1. nickel zinc germanide Ni8ZnGe2 in Immm: r²SCAN volume 11.5 Å3/atom
2. C18H10Cl4N2 in P-1: r2SCAN+rVV10 volume 11.5 Å3/atom